HSE06 predicts that Y on Hf's site next to interstitial H in HfZrO4 (Pc) (polar orthorhombic phase, Hf and Zr in alternate (001) planes, charge -1, spin 1/2, about C1 symmetry) (remark: this charge is never the stable one) has a net spin on all the H atoms of 0.23 electrons, a net spin on all the Hf atoms of 0.06 electrons, a net spin on all the O atoms of 0.27 electrons, a net spin on all the Y atoms of 0.02 electrons and a net spin on all the Zr atoms of 0.42 electrons.